First-principles data

formula & space group & theory & volume per atom [Å³ per atom] \\
\hline
Co2I3Cl & C2 & HSE & 38.7 \\
Sr2BN2Br & R-3m & GGA-PBE & 22.2 \\